- ZrO$_{2}$ with the monoclinic P21/c structure, Al acceptors on 12.5% of the cation sublattice, O-site vacancies (3.12%) providing charge compensation, ε$_{xx}$ = ε$_{yy}$ = -2% referred to the polar phase's (001) plane, this phase's own lowest-energy orientation, one SQS realization, Zr$_{28}$Al$_{4}$O$_{62}$: DFT (r2SCAN) (remark: not checked against measurements; the polar phase is strongly distorted) energy relative to the polar o-phase (Pca2_1) film -34.8 meV per formula unit
- lutetium-doped HfO$_{2}$, antipolar orthorhombic phase (Pbca), 6.25% of cation sites doped, 1.56% of oxygen sites vacant as compensation, ε$_{xx}$ = ε$_{yy}$ = 0% referred to the polar phase's (001) plane, this phase's own lowest-energy orientation, one SQS realization, Hf$_{30}$Lu$_{2}$O$_{63}$: r2SCAN+rVV10 (remark: not checked against measurements) energy relative to the polar o-phase (Pca2_1) film -13.6 meV per formula unit